First-principles data

We ran HSE06 (relaxed in HSE06) on interstitial H in amorphous In-Ga-Zn oxide (In:Ga:Zn = 4:1:1) (remark: a learned potential made the glass; the activation energy is too high, to judge by measurements) and found that its standard deviation among samples of the long-range migration barrier measured from the deepest site, charge +1 is 0.25 eV.